| formula | symmetry | case | theory | result | experimental value |
|---|---|---|---|---|---|
| tetragonal Sn2NiRuV2 | No. 122 | - | DFT (PBEsol) | heat of formation -0.11 eV/atom | - |
| tetragonal AlTa8 | No. 139 | +1% equibiaxial strain in (001) | DFT (PBEsol) | lowest zone-center optical phonon frequency (negative if imaginary) 56.63 cm^-1 | - |
| C40 WSi2 | - | +2% equibiaxial strain in (10-10) | B3PW91 | computed energy band gap 0.81 eV | WSi2 (hexagonal, P6222): band gap 0.4 eV (film, thermal gap from intrinsic region above 800 K, metastable phase, sheet resistivity vs temperature) |
| monoclinic CdAg2GeSe3Te | No. 8 | +0.8% equibiaxial strain in (010) | DFT (r2SCAN) | mean atomic volume 28.0 A^3/atom | - |